DFT results

According to r²SCAN, interstitial H in non-crystalline In-Mg oxide of metal ratio In:Mg = 5:1 (q = -1, O–H configuration, O bonds to Mg/In/Mg of 1.97/2.19/2.49 Å, second-shortest H–O distance 1.5 Å) (remark: a learned potential made the glass; this method's wavenumbers just missed their lab check) has a harmonic O-H stretch wavenumber of 2632 cm-1, a O-H bond length of 1.019 Å and a Bader charge of H of 0.60 e.
At the r²SCAN level, interstitial H in amorphous In-Ga-Sn oxide (In:Ga:Sn = 1:1:1) (charge +1, as a hydroxyl whose O is bonded to Sn at 2.16 Å, In at 2.28 Å, In at 2.50 Å, with the next O 1.46 Å from H) (remark: a learned potential made the glass; this method's wavenumbers just missed their lab check) shows a harmonic O-H stretch wavenumber of 2331 cm-1, a O-H bond length of 1.040 Å and a Bader charge of H of 0.64 e.